Computed values

formula & system & functional & remark & result \\
\hline
low-density a-InGaZnO$_4$ model with ρ = 4.75 g·cm⁻³ & Zn atom (bonded to 4 O; 3.29 Å from the defect) at an O vacancy holding one H (charge +1; as H on metal; the missing O was bonded to 2 In and 1 Ga; nearest metals Ga at 1.8 Å, In at 2.3 Å, In at 2.4 Å, Ga at 3.3 Å and Zn at 3.4 Å) & LAK on r2SCAN geometries & such values missed their lab check; a learned potential made the glass & zinc-67 quadrupolar coupling C_Q 34.2 MHz \\
gas-phase reaction PEt3 + HF → PEt2F + C2H6 & - & PBE0-D3(BJ) & - & ΔH(298 K) of reaction -54.2 kJ mol⁻¹; reaction entropy change at 298 K, 1 bar 17 J/(mol K) \\
hydroxylated monoclinic HfO$_2$($\bar{1}$11) with 2.3 terminal and 2.3 bridging OH/nm² & reaction O-SiMe2(NMe2)* + H2O → O-SiMe2(OH)* + HNMe2 (co-reactant's ligand exchange; following O-H* + SiMe2(NMe2)2 → O-SiMe2(NMe2)* + HNMe2; the grafted Si is bonded to one O of the surface), 1.31 nm² surface cell & transition-state theory on HSE06-D3(BJ)//r2SCAN+rVV10 & r2SCAN+rVV10 missed its lab check on barriers; a higher saddle may lie on the way; the barrier may be largely the molecule's release from another site & log10 of the rate in s⁻¹ per unoccupied site for gas-phase reactant at 1 Torr crossing the barrier at 300 °C -9.8; log10 of the rate in s⁻¹ per unoccupied site for gas-phase reactant at 1 Torr crossing the barrier at 400 °C -8.2; log₁₀ of the first-order rate constant for reaction from the adsorbed state, in s⁻¹, at 100 °C -19.8; log₁₀ of the first-order rate constant for reaction from the adsorbed state, in s⁻¹, at 200 °C -13.0; log₁₀ of the first-order rate constant for reaction from the adsorbed state, in s⁻¹, at 300 °C -8.6; log₁₀ of the first-order rate constant for reaction from the adsorbed state, in s⁻¹, at 400 °C -5.5 \\
amorphous GaZnO_x (Ga/Zn = 5/1) & Ga atom (bonded to 4 O; 3.20 Å from the defect) at an O vacancy holding two H (charge 0; as two H on metals; the missing O was bonded to 2 Ga and 2 Zn; nearest metals Zn at 1.8 Å, Ga at 2.0 Å, Ga at 2.1 Å, Zn at 2.3 Å and Ga at 3.3 Å) & HSE06 on r2SCAN geometries & such values missed their lab check; a learned potential made the glass & ⁷¹Ga C_Q 14.6 MHz \\
F-loss channel forming WF$_3$Cl$_2$⁻ in DEA to gaseous WF$_4$Cl$_2$ & - & B2GP-PLYP-D3(BJ)//ωB97X-D3(BJ) & not checked against measurements & thermochemical threshold E$_{th}$(0 K) 1.53 eV \\
tricarbonyl(1,3-cyclohexadiene)ruthenium adsorbed on bare Ru(0001) & molecular adsorption, coverage 0.99 nm⁻² & r2SCAN+rVV10 & at best metastable, as a reacted form is lower in r2SCAN+rVV10 & E$_{def}$,surf 0.69 eV; distortion energy of the adsorbate, E$_{dist}$,ads 2.86 eV; interaction energy of the strained adsorbate and surface in the distortion/interaction analysis -7.79 eV; non-local van der Waals contribution to the adsorption energy -1.09 eV \\
antipolar Pbca phase of HfO$_2$ with 9.38% of anion sites occupied by N and 4.69% of O sites left vacant for charge compensation & Hf$_{32}$O$_{55}$N$_6$ cell at its equilibrium lattice parameters & HSE06 on r2SCAN+rVV10 geometries & not checked against measurements & calculated band gap (counting any defect levels) 4.87 eV \\
Nd-doped wurtzite AlN with Nd on 4.17% of cation sites & fully relaxed, single Al$_{46}$Nd$_2$N$_{48}$ SQS & DFT (PBEsol) & the same calculation in r2SCAN+rVV10 missed its lab check & in-plane optical dielectric constant (perpendicular to c) 4.80; ε$_∞$ parallel to c 4.98 \\
*SiH$_2$F$_2$ → *SiHF$_2$ + *H over Mo(111) & - & harmonic transition-state theory on optB88-vdW//rev-vdW-DF2 & the same calculation in rev-vdW-DF2 missed its lab check on barriers; it probably has a faster way to split & log10 of the forward rate constant in s⁻¹ at 200 °C 12.6; log10 of the forward rate constant in s⁻¹ at 300 °C 12.7; log10 of the forward rate constant in s⁻¹ at 400 °C 12.8; lg(k$_{rev}$/s⁻¹) at 300 °C, site-normalised, unit coverages 3.6; log10 of the reactive sticking coefficient at 300 °C 0.0 \\
silicon vacancy near the interface between SiO$_2$ and Si$_{0.75}$Ge$_{0.25}$(001) strained to the Si lattice & 8.9 Å into Si$_{0.75}$Ge$_{0.25}$ from interface 2, local environment 1 Ge + 3 Si & HSE06 hybrid DFT & one site in one model; not converged with the cell's size; this method missed its lab check & effective Hubbard correlation energy U of the defect at charge +1 0.21 eV \\
freestanding AlN thin film with (110) surfaces and 12 cation layers derived from the Fm-3m rocksalt structure & uncovered surfaces & r2SCAN+rVV10 & not checked against measurements; the k-mesh can miss a band edge & ionization energy averaged over both surfaces 4.75 eV; electron affinity E$_{vac}$ − E$_C$ (avg. of both sides) 3.15 eV; calculated band gap (counting any surface states) 1.61 eV \\
bare Cu(111) & TaCl5 adsorbed, 0.88 nm² cell & transition-state theory on optB88-vdW//r2SCAN+rVV10 & not checked against measurements & E$_a$(molecular desorption, 250 °C) in the Arrhenius rate law 0.89 eV; base-10 logarithm of the rate constant for desorption of the intact molecule in s⁻¹ at 150 °C 6.0; base-10 logarithm of the rate constant for desorption of the intact molecule in s⁻¹ at 250 °C 8.0; base-10 logarithm of the rate constant for desorption of the intact molecule in s⁻¹ at 350 °C 9.4; base-10 logarithm of the rate constant for desorption of the intact molecule in s⁻¹ at 450 °C 10.3 \\
the reaction SiI3N(C(CH3)(NCH3))(CH3)* → Me-amd* + SiI3* on Ni-terminated δ-Ni2Si(100) (axes b < a < c) & Me-amd: N,N'-dimethylacetamidinate & harmonic transition-state theory on r2SCAN+rVV10//rev-vdW-DF2 & the same calculation in rev-vdW-DF2 missed its lab check on barriers; the path may rise further; only an estimate, as no saddle converged; further bonds break past the saddle & lg(k$_{rev}$/s⁻¹) at 300 °C, site-normalised, unit coverages -5.8; log10 of the reactive sticking coefficient at 300 °C 0.0 \\
O_i in a-In-Ga-O (In:Ga = 1:2) & site relaxing to an O–O peroxide dimer in the 0 charge state, with neighbors Ga at 1.95 Å and In at 2.25 Å on one end, Ga at 1.97 Å and In at 2.30 Å on the other & DD-PBE0 & a learned potential made the glass; not checked against measurements, and a related check on crystals missed; a single hole may be bound too weakly; one site in one model; includes a lasting rearrangement of the glass; a lower form of another sort isn't counted & effective two-electron correlation energy (U_eff) -0.99 eV \\
RuAl(110) slab, initially bare, with H surface coverage of 1.0 atoms per square nanometre & removal of one surface atom as Ru(g), 1.00 nm² surface cell & r2SCAN+rVV10 & not checked against measurements; an upper bound; r2SCAN+rVV10's magnetism here may be an artefact & minimum removal energy over the sites sampled, any ligands coming from the surface 7.26 eV \\
the gas-phase dissociative electron attachment e⁻ + FeF2(CO)2 → FeF(CO)2⁻ + F & - & B2GP-PLYP-D3(BJ)//ωB97X-D3(BJ) & not checked against measurements & thermochemical threshold E$_{th}$(0 K) 3.00 eV \\
otherwise H-saturated 4H-SiC(11$\bar{2}$0) & reaction SiH4(g) → SiH3* + H* (dissociative adsorption; SiH3 goes to the C atom and H to the Si atom) at two bonded surface atoms (bare Si and bare C), 1.07 nm² surface cell & r2SCAN+rVV10 & - & zero-point correction to E$_a$ from the adsorbed state 0.01 eV; difference in zero-point energy between the transition state and the separated reactants 0.08 eV; ΔE$_{ZPE}$ of adsorption, prior to reaction 0.06 eV; ΔZPE of reaction (separated reactants → product) 0.15 eV \\
the reaction SiHI* → SiH* + I* on Si-terminated CoSi2(111) & - & RPBE//rev-vdW-DF2 & not checked against measurements & Δ$_r$E for separately adsorbed species -0.35 eV \\
bilayer H-MoTe$_2$ at 0° twist with one layer sliding from the AbA BcB to the AbA CaC configuration & 0.5 GPa pressure applied perpendicular to the layers, first letter is the lowest site, anion sites in capitals & rev-vdW-DF2 & not checked against measurements; sensitive to the choice of valence shells & line energy of a shear domain wall in the Frenkel-Kontorova model 1.010 eV/nm; tensile domain wall energy γ$_{DW}$ from the Frenkel-Kontorova model 1.618 eV/nm; domain wall (DW) width (tensile type, Frenkel-Kontorova estimate) 4.73 nm \\
N on O's site in amorphous In-Zn oxide (In:Zn = 1:2) & at an O site originally bonded to Zn at 1.95 Å, Zn at 1.98 Å, In at 2.17 Å, In at 2.28 Å, Fermi level at the conduction band minimum, against ½N2 and ½O2 & r2SCAN meta-GGA & a learned potential made the glass; not checked against measurements, and a related check on crystals missed; one site in one model; in a larger cell the conduction band may take its electrons & formation energy in charge state -1 4.82 eV \\
dissociative electron ionisation of an isolated TaI molecule into Ta⁺, neutral I and 2 outgoing electrons & - & PBE0-D3(BJ)//ωB97X-D3(BJ) & not checked against measurements; includes a large, rough spin-orbit shift; a ground state's spin is unsure; an atom's spin-orbit lowering may be too small & thermochemical threshold E$_{th}$(0 K) 10.19 eV \\
Σ7 (321) twin boundary in B20 CoSi & - & r2SCAN + Landauer transport & this method missed its lab check on pure metals' clean boundaries; sensitive to the cell, as the crystal has few channels; may not be converged & specific resistance 36.1 fΩ m²; mean probability of electron backscattering at the interface 70.6 %; Landauer conductance divided by cross-sectional area 0.01953 ×10¹⁵ S/m² \\
bare (110) face of tungsten & reaction ZrCl4 → ZrCl3* + Cl*, 1.13 nm² supercell & rev-vdW-DF2//r2SCAN+rVV10 & not checked against measurements & E(adsorbed products) − E(separated reactants) -2.99 eV \\
O vacancy near the interface of the (001) face of monoclinic HfO$_2$ on amorphous SiO$_2$ & 1.5 Å into the monoclinic HfO2 from interface 1, total charge +2, reaction: H in the O vacancy + H on a nearby anion → the vacancy + H2 & HISS + transition-state theory with a kT/h prefactor & one path at one site in one model; not checked against measurements & log10 of the forward rate constant (s⁻¹) from the ZPE-corrected barrier at 125 °C -9.2; log10 of the forward rate constant (s⁻¹) from the ZPE-corrected barrier at 400 °C 0.1; log10 k_−1 (k_−1 in s⁻¹, reverse step, ZPE-corrected) at 125 °C 10.1; log10 k_−1 (k_−1 in s⁻¹, reverse step, ZPE-corrected) at 400 °C 11.5 \\